Simulation summary

[RPBE//r2SCAN+rVV10] Si0.5Ge0.5(100)-(2×1), with one H on each dimer atom, after adsorbing 3.3 HCl per nm², removal of one surface atom as SiCl3(g), 1.23 nm² cell (remark: not checked against measurements; a rebuilt layer, which a real surface needn't reach; an upper bound; one random arrangement of the alloy): removal energy at the easiest site found, with any ligands taken from the surface = 2.03 eV
[rev-vdW-DF2//r2SCAN+rVV10] initially clean TiN(100) after adsorption of 8.4 Cl atoms per nm², removal of one surface atom as TiCl4(g), lateral cell area of 0.71 nm² (remark: not checked against measurements; an upper bound): removal energy at the easiest site found, with any ligands taken from the surface = 3.14 eV
[rev-vdW-DF2//r2SCAN+rVV10] initially bare monoclinic HfO2(-111), after adsorbing 10.7 HF per nm², removal of one surface atom as H2O(g), 1.31 nm² cell (remark: not checked against measurements; a rebuilt layer, which a real surface needn't reach; an upper bound): removal energy at the easiest site found, with any ligands taken from the surface = 0.91 eV
[rev-vdW-DF2//r2SCAN+rVV10] rearranged form of fluorinated rutile TiO2(110), with terminal F and bridging F, after replacing 0.9 O per nm² by 2 F each, removal of one surface atom as TiF4(g), 1.15 nm² cell (remark: not checked against measurements; an upper bound; sensitive to the slab's thickness): removal energy at the easiest site found, with any ligands taken from the surface = 2.28 eV
[r2SCAN+rVV10] rearranged form of amorphous Si3N4 with F and NH, after replacing 5.2 N per nm² by 3 F each, removal of one surface atom as SiF4(g), lateral cell area of 1.16 nm² (remark: not checked against measurements; a rebuilt layer, which a real surface needn't reach; an upper bound; one patch of a glass that a learned potential made): removal energy at the easiest site found, with any ligands taken from the surface = 0.70 eV
[r2SCAN+rVV10] H adsorbed on clean Si(100)-p(2×2) with tilted dimers, 10.2 atoms/nm², removal of one surface atom as SiH4(g), lateral cell area of 1.18 nm² (remark: not checked against measurements; a rebuilt layer, which a real surface needn't reach; an upper bound): removal energy at the easiest site found, with any ligands taken from the surface = 3.90 eV
[rev-vdW-DF2//r2SCAN+rVV10] (-111) surface of hydroxylated monoclinic ZrO2, 4.5 bridging OH groups per nm², following adsorption of 4.5 HF per nm², removal of one surface atom as H2O(g), lateral cell area of 1.33 nm² (remark: not checked against measurements; a rebuilt layer, which a real surface needn't reach; an upper bound): removal energy at the easiest site found, with any ligands taken from the surface = 1.23 eV
[RPBE//r2SCAN+rVV10] initially clean amorphous Al2O3 with 9.9 O atoms per nm² each replaced by 2 F, removal of one surface atom as AlF3(g), lateral cell area of 1.11 nm² (remark: not checked against measurements; a rebuilt layer, which a real surface needn't reach; an upper bound; one patch of a glass that a learned potential made; the slab may be too thin): removal energy at the easiest site found, with any ligands taken from the surface = 1.74 eV
[r2SCAN+rVV10] bare W(110) following chlorine adsorption, 1.2 × 10¹⁴ cm⁻² Cl added, removal of one surface atom as W(g), lateral cell area of 0.85 nm² (remark: not checked against measurements; an upper bound): removal energy at the easiest site found, with any ligands taken from the surface = 9.93 eV
[r2SCAN+rVV10] rearranged form of bare C54-TiSi2(001), after adsorbing 7.7 Cl per nm², removal of one surface atom as SiCl4(g), 1.57 nm² cell (remark: not checked against measurements; a rebuilt layer, which a real surface needn't reach; an upper bound): removal energy at the easiest site found, with any ligands taken from the surface = 2.54 eV
[rev-vdW-DF2//r2SCAN+rVV10] bare Al(110) following hydrogen adsorption, 13.3 × 10¹⁴ cm⁻² H added, removal of one surface atom as AlH3(g), lateral cell area of 0.90 nm² (remark: not checked against measurements; a rebuilt layer, which a real surface needn't reach; an upper bound): removal energy at the easiest site found, with any ligands taken from the surface = 1.61 eV
[RPBE//r2SCAN+rVV10] initially clean RuAl(110) after adsorption of 12.0 H atoms per nm², removal of one surface atom as RuH(g), lateral cell area of 1.00 nm² (remark: not checked against measurements; an upper bound; r2SCAN+rVV10's magnetism here may be an artefact): removal energy at the easiest site found, with any ligands taken from the surface = 6.24 eV
[rev-vdW-DF2//r2SCAN+rVV10] rearranged OH-terminated amorphous InGaZnO4 with 6.9 OH/nm² replaced by Cl, removal of one surface atom as InCl3(g), lateral cell area of 1.16 nm² (remark: not checked against measurements; a rebuilt layer, which a real surface needn't reach; an upper bound; one patch of a glass that a learned potential made): removal energy at the easiest site found, with any ligands taken from the surface = 3.19 eV
[r2SCAN+rVV10] bare Cu(100) following bromine adsorption, 7.9 × 10¹⁴ cm⁻² Br added, removal of one surface atom as CuBr2(g), lateral cell area of 1.01 nm² (remark: not checked against measurements; an upper bound): removal energy at the easiest site found, with any ligands taken from the surface = 4.24 eV
[HSE06//r2SCAN+rVV10] HBr/SiO2(0001) (α-quartz, 7.0 molecules nm⁻² adsorbed on the clean siloxane-bridged surface), removal of one surface atom as SiBr4(g), lateral cell area of 1.44 nm² (remark: not checked against measurements; a rebuilt layer, which a real surface needn't reach; an upper bound): removal energy at the easiest site found, with any ligands taken from the surface = 0.74 eV
[HSE06//r2SCAN+rVV10] O adsorbed on clean Ge(100)-p(2×2) with tilted dimers, 6.3 atoms/nm², removal of one surface atom as GeO(g), lateral cell area of 1.28 nm² (remark: not checked against measurements; a rebuilt layer, which a real surface needn't reach; an upper bound): removal energy at the easiest site found, with any ligands taken from the surface = 2.78 eV
[rev-vdW-DF2//r2SCAN+rVV10] initially bare Mo(110), after adsorbing 7.2 N per nm², removal of one surface atom as Mo(g), 0.84 nm² cell (remark: not checked against measurements; an upper bound): removal energy at the easiest site found, with any ligands taken from the surface = 6.98 eV
[RPBE//r2SCAN+rVV10] initially bare Ag(111), after adsorbing 13.9 Cl per nm², removal of one surface atom as AgCl(g), 0.86 nm² cell (remark: not checked against measurements; a rebuilt layer, which a real surface needn't reach; an upper bound): removal energy at the easiest site found, with any ligands taken from the surface = 1.34 eV
[r2SCAN+rVV10] (010) surface of NiSi (indexed in Pnma with b as the shortest axis), initially clean, following adsorption of 21.3 hydrogen atoms per nm², removal of one surface atom as Ni(g), lateral cell area of 1.13 nm² (remark: not checked against measurements; a rebuilt layer, which a real surface needn't reach; an upper bound; the starting surface has a lower form): removal energy at the easiest site found, with any ligands taken from the surface = 5.83 eV
[rev-vdW-DF2//r2SCAN+rVV10] bare Ru(10-10) following oxygen adsorption, 26.2 × 10¹⁴ cm⁻² O added, removal of one surface atom as RuO3(g), lateral cell area of 0.92 nm² (remark: not checked against measurements; a rebuilt layer, which a real surface needn't reach; an upper bound; its electronic state is in doubt; r2SCAN+rVV10's magnetism here may be an artefact): removal energy at the easiest site found, with any ligands taken from the surface = 6.11 eV
[rev-vdW-DF2//r2SCAN+rVV10] initially bare cubic TaN(100), after replacing 10.4 N per nm² by O, removal of one surface atom as TaO2(g), lateral cell area of 0.77 nm² (remark: not checked against measurements; a rebuilt layer, which a real surface needn't reach; an upper bound; its electronic state is in doubt; r2SCAN+rVV10's magnetism here may be an artefact; the starting surface has a lower form): removal energy at the easiest site found, with any ligands taken from the surface = 9.07 eV
[RPBE//r2SCAN+rVV10] initially bare InP(110), after adsorbing 16.3 Cl per nm², removal of one surface atom as InCl(g), 1.47 nm² cell (remark: not checked against measurements; a rebuilt layer, which a real surface needn't reach; an upper bound): removal energy at the easiest site found, with any ligands taken from the surface = 0.82 eV
[HSE06//r2SCAN+rVV10] hydroxylated wurtzite ZnO(0001) with 5.6 bridging OH per nm², after adsorbing 7.4 HF per nm², removal of one surface atom as H2O(g), lateral cell area of 1.08 nm² (remark: not checked against measurements; a rebuilt layer, which a real surface needn't reach; an upper bound; the polar slab has an unscreened field): removal energy at the easiest site found, with any ligands taken from the surface = 0.55 eV
[rev-vdW-DF2//r2SCAN+rVV10] bare Ni(110) following hydrogen adsorption, 1.5 × 10¹⁴ cm⁻² H added, removal of one surface atom as Ni(g), lateral cell area of 0.68 nm² (remark: not checked against measurements; an upper bound; its electronic state is in doubt): removal energy at the easiest site found, with any ligands taken from the surface = 5.30 eV
[rev-vdW-DF2//r2SCAN+rVV10] initially clean GaN(10-10) after adsorption of 18.3 F atoms per nm², removal of one surface atom as GaF3(g), lateral cell area of 0.99 nm² (remark: not checked against measurements; a rebuilt layer, which a real surface needn't reach; an upper bound): removal energy at the easiest site found, with any ligands taken from the surface = 2.45 eV
[rev-vdW-DF2//r2SCAN+rVV10] initially bare CoSi2(111), ending in a Si-Co-Si trilayer, after adsorbing 3.6 F per nm², removal of one surface atom as CoF3(g), 1.10 nm² cell (remark: not checked against measurements; an upper bound): removal energy at the easiest site found, with any ligands taken from the surface = 7.34 eV
[r2SCAN+rVV10] monolayer MoS2 with O_S substitutions at a density of 8.6 nm⁻², removal of one surface atom as SO2(g), lateral cell area of 1.40 nm² (remark: not checked against measurements; an upper bound): removal energy at the easiest site found, with any ligands taken from the surface = 9.02 eV
[rev-vdW-DF2//r2SCAN+rVV10] bare Ir(111) following bromine adsorption, 11.8 × 10¹⁴ cm⁻² Br added, removal of one surface atom as IrBr3(g), lateral cell area of 0.76 nm² (remark: not checked against measurements; a rebuilt layer, which a real surface needn't reach; an upper bound): removal energy at the easiest site found, with any ligands taken from the surface = 3.06 eV